## La6Bi2AsTe3 in P-1, neutral Te vacancy (site 2 of 2), 36-atom cell, from the pure elements
DFT-HSE06 results
remark: doubtful: it includes the strain energy of another functional's geometry
formation enthalpy: 4.33 eV

## NaP2SbS6 in P2_1, arsenic on the phosphorus site (AsP) (site 1 of 2), substituted fraction x = 1/8
TM results
remark: doubtful: it includes the strain energy of another functional's geometry
substitutional energy: 0.98 eV

## Sr2SnO4 in P42/ncm
DFT (LDA) results
remark: doubtful: it includes the strain energy of another functional's geometry
E_f: -2.81 eV atom⁻¹

## AgSnCl3 in R-3
PET-MAD-S 1.6 (machine-learned potential) results
lowest optical phonon frequency at Γ (imaginary shown as negative): 40.39 cm-1

## Zr3Se2Te4 in P-3m1, bismuth on the zirconium site (BiZr) (next to 6 Te), substituted fraction x = 1/12
HSE06+D3(BJ) results
substitutional energy: 3.82 eV

## Cs4RhO4 in C2/m, (010) surface, 9.9 Å film
r²SCAN+D3(BJ)-ATM results
valence band maximum below the vacuum level: 3.52 eV

## calcium titanium vanadium oxide (Ca2TiVO6) in C2/m
DFT-r2SCAN results
lattice parameter a: 9.236 angstrom
unit-cell parameter b: 5.403 angstrom
c-axis length: 5.411 angstrom

## W-Pd compound WPd3, slab model of the (100) surface, ~9 Å thick ({0001} of the parent hexagonal lattice)
HSE12s results
calculated E_gap: 0.00 eV

## Ni-Cu compound NiCu4 in I4/mmm, (101) slab, t_film = 7.4 Å
DFT-r2SCAN results
vacuum work function: 4.58 eV

## Rh-Pd-Al compound Rh4PdAl5 in P4/mmm
rev-vdW-DF2 results
remark: doubtful: it includes the strain energy of another functional's geometry
E_f: -1.00 eV atom⁻¹

## barium iridium oxide (BaIrO5) in P-1, nickel on the iridium site (NiIr), substituted fraction x = 1/4
vdW-DF2 results
near-Fermi-level density of states (DOS, window half-width ≈ 0.4 eV): 0.502 states/eV per atom
spin polarization near the Fermi level: -34.03 %
net μ_spin per cell: 2.404 μ_B
highest spin magnetic moment among all atomic sites: 0.593 μ_B

## hafnium zirconium germanide (HfZrGe2) in R-3m, neutral zirconium on the hafnium site (ZrHf), 28 atoms/cell
DFT-PBEsol results
near-Fermi-level density of states (DOS, window half-width ≈ 0.4 eV): 0.270 states/eV per atom